electron-impact cracking of GeClI2 gas to GeI2⁺ + Cl + 2e⁻ was studied in CCSD(T)//ωB97X-D3(BJ) (remark: not checked against measurements), where its minimum energy thermochemically required for the reaction at 0 K equals 11.09 eV.
Within r2SCAN-D4//ωB97X-D3(BJ), the gas-phase dissociative electron attachment e⁻ + SnMe(NH2) → Sn(NH2) + CH3⁻ (remark: not checked against measurements) is found to have a minimum energy thermochemically required for the reaction at 0 K of 2.39 eV.
Within r2SCAN-D4//ωB97X-D3(BJ), the gas-phase dissociative electron attachment e⁻ + SiMe(NHMe) → SiMe⁻ + NHMe (remark: not checked against measurements) is found to have a minimum energy thermochemically required for the reaction at 0 K of 3.08 eV.
the gas-phase dissociative electron attachment e⁻ + RhMe3 → RhMe2 + CH3⁻ was studied in CCSD(T)//ωB97X-D3(BJ) (remark: not checked against measurements), where its minimum energy thermochemically required for the reaction at 0 K equals 2.50 eV.
the gas-phase dissociative ionization e⁻ + Ni(OMe)2 → Ni(OMe)⁺ + OCH3 + 2 e⁻ was studied in B2GP-PLYP-D3(BJ)//ωB97X-D3(BJ) (remark: not checked against measurements), where its minimum energy thermochemically required for the reaction at 0 K equals 11.62 eV.
Within B2GP-PLYP-D3(BJ)//ωB97X-D3(BJ), electron-impact ion-pair formation from gas-phase InH(OH2) producing InH⁻ and H2O⁺ (remark: not checked against measurements) is found to have a minimum energy thermochemically required for the reaction at 0 K of 12.50 eV.
the reaction Si(SiCl3)Cl2(g) + e⁻ → Si(SiCl3)Cl(g) + Cl⁻(g) was studied in B2GP-PLYP-D3(BJ)//ωB97X-D3(BJ) (remark: not checked against measurements), where its minimum energy thermochemically required for the reaction at 0 K equals -0.05 eV.
Within B2GP-PLYP-D3(BJ)//ωB97X-D3(BJ), the gas-phase dissociative ionization e⁻ + AlH2(NHMe) → AlH(NHMe)⁺ + H + 2 e⁻ (remark: not checked against measurements) is found to have a minimum energy thermochemically required for the reaction at 0 K of 10.27 eV.
the gas-phase dissociative ionization e⁻ + GaBr3(C2H4) → GaBr2(C2H4) + Br⁺ + 2 e⁻ was studied in ωB97M-V//ωB97X-D3(BJ) (remark: not checked against measurements), where its minimum energy thermochemically required for the reaction at 0 K equals 15.17 eV.
the gas-phase dissociative electron attachment e⁻ + SiCl2(OMe) → SiCl2 + OCH3⁻ was studied in CCSD(T)//ωB97X-D3(BJ) (remark: not checked against measurements), where its minimum energy thermochemically required for the reaction at 0 K equals 1.52 eV.
the SiFBrI + F⁺ + 2e⁻ channel in the electron ionization of gas-phase SiF2BrI was studied in PBE0-D3(BJ)//ωB97X-D3(BJ) (remark: not checked against measurements), where its minimum energy thermochemically required for the reaction at 0 K equals 23.68 eV.
the Cl⁻ + SnCl2I⁺ ion-pair channel of gas-phase SnCl3I under electron impact was studied in CCSD(T)//ωB97X-D3(BJ) (remark: not checked against measurements), where its minimum energy thermochemically required for the reaction at 0 K equals 8.24 eV.